Within a mean-field microkinetic model on optB88-vdW//rev-vdW-DF2 (worse than guessing on published processes), thermal ALD of Mo on Mo(110) from MoO2(acac)2, then H2O (doses: 10 Pa for 2 s then 100 Pa for 10 s, with 5 s purges, acac: acetylacetonate) (remark: this model missed its lab check; the model has no sink for the precursor's carbon, so any that stays limits growth; saturation is unsure, as dense layers rebuild the surface; no growth of Mo, with solid C favoured; that may be false, as this functional puts deposition too far uphill) is found to have a net Mo growth per cycle at 100 °C of 0.00 atoms/nm². thermal ALD of Mo3Si on Si-terminated Mo3Si(110) from MoH2Cp2, then SiHCl3, then H2 (doses: 10 Pa for 2 s then 100 Pa for 10 s then 100 Pa for 10 s, with 5 s purges) was studied in a mean-field microkinetic model on RPBE//rev-vdW-DF2 (worse than guessing on published processes) (remark: this model missed its lab check; growth from the precursor alone may be false; the model has no sink for the precursor's carbon, so any that stays limits growth; some by-products' volatility is assumed; no growth of Mo3Si, with solid C favoured; that may be false, as this functional puts deposition too far uphill), where its net Mo growth per cycle at 200 °C equals 0.00 atoms/nm², its net Si growth per cycle at 200 °C equals 0.00 atoms/nm², its net Mo growth per cycle at 300 °C equals 0.00 atoms/nm² and its net Si growth per cycle at 300 °C equals 0.00 atoms/nm². Within a mean-field microkinetic model on RPBE//rev-vdW-DF2 (worse than guessing on published processes), thermal ALD of MoSi2 on Si-terminated tetragonal MoSi2(112) from MoH2Cp2, then SiHCl3, then H2 (doses: 10 Pa for 2 s then 100 Pa for 10 s then 100 Pa for 10 s, with 5 s purges) (remark: this model missed its lab check; growth from the precursor alone may be false; the model has no sink for the precursor's carbon, so any that stays limits growth; no growth of MoSi2; that may be false, as this functional puts deposition too far uphill) is found to have a net Mo growth per cycle at 100 °C of 0.00 atoms/nm², a net Si growth per cycle at 100 °C of 0.00 atoms/nm², a net Mo growth per cycle at 200 °C of 0.00 atoms/nm², a net Si growth per cycle at 200 °C of 0.00 atoms/nm², a net Mo growth per cycle at 300 °C of 0.00 atoms/nm² and a net Si growth per cycle at 300 °C of 0.00 atoms/nm².